First-principles data

the reaction CoCp(CO)2* + O* → Co(cyclo[CCHCHCHCH])(CO)2* + OH* on Co(0001) was studied in RPBE//rev-vdW-DF2, where its reaction barrier referenced to the separately adsorbed reactants equals 1.45 eV.